Simulation summary

We ran r²SCAN0 on ordered MgS0.5Te0.5 [I-42d, no. 122] and found that its calculated lowest direct bandgap is 4.414 eV.
When rhombohedral KNbO3 [R3m] (+1.5% shear strain between [11-20] and [1-100]) is calculated with GGA-PBEsol, the calculated lowest direct bandgap is 2.987 eV.
We ran GW (G0W0@PBEsol) on NiAs-type BaO [P63/mmc] (started as P63/mmc) and found that its calculated lowest direct bandgap is 3.720 eV. Experimentally, BaO (NaCl type, Fm-3m) has a smallest direct gap of 3.98 eV (single crystal, 2 K, direct gap at X point).
When MgZn3S2Se2 [R3m] (-0.5% uniaxial strain along [0001]) is calculated with M06-HF, the calculated lowest direct bandgap is 7.773 eV.
We ran HSE06 on calcium mercury phosphide (Ca2HgP2) [I4/mmm, no. 139] and found that its calculated lowest direct bandgap is 1.617 eV.
When rock-salt MgS [Fm-3m, no. 225] is calculated with r²SCAN, the calculated lowest direct bandgap is 4.659 eV.
We ran r²SCAN on CsMg4Bi3 intermetallic [P4/mmm, no. 123] and found that its calculated lowest direct bandgap is 1.242 eV.
We ran GGA-PBEsol on MgAs4O8 [P-1] and found that its calculated lowest direct bandgap is 1.699 eV.
When ordered BaSe0.25Te0.75 [Pmmm, no. 47] (at 3 GPa) is calculated with HSE06, the calculated lowest direct bandgap is 2.205 eV.
We ran GGA-PBEsol on ordered ZnS0.2Te0.8 [I-4, no. 82] and found that its calculated lowest direct bandgap is 1.293 eV.
When Zn6S2TeSe3 [P1] (-0.75% uniaxial strain along [001]) is calculated with HSE06, the calculated lowest direct bandgap is 2.469 eV.
We ran GGA-PBEsol on zirconium tin platinum selenide (ZrSnPtSe6) [Cm, no. 8] and found that its calculated lowest direct bandgap is 0.791 eV.